Computed values

[PtCl(OH)2(H2O)]− in water, square planar, singlet
functional: ωB97M-V/SMD//B3LYP-D4 with no outer waters
platinum–chlorine Wiberg bond order (WBO): 0.43
lowest Wiberg index between platinum and a hydroxo ligand: 0.45
highest Wiberg bond index (WBI) between Pt and a hydroxide ligand: 0.54
WBI(Pt–OH₂): 0.26